Crystal	Symmetry	Method	Result
Ag5InF8	I-4	r²SCAN shifted to the HSE06 gap	computed offset of the absorption onset above the band gap 0.73 eV; direct absorption onset at α = 10 μm⁻¹ 4.76 eV; direct-transition absorption coefficient α(589 nm) 0.096 per μm; maximum theoretical PV efficiency for a 0.5-micrometer-thick absorber (direct absorption only) 9.9 %
La2Au3ZnIn4	P-4m2, tetragonal	r²SCAN	average volume of lanthanum atoms by Bader partitioning 24.5 Å³; average volume of gold atoms by Bader partitioning 27.9 Å³; average volume of zinc atoms by Bader partitioning 18.8 Å³; average volume of indium atoms by Bader partitioning 21.8 Å³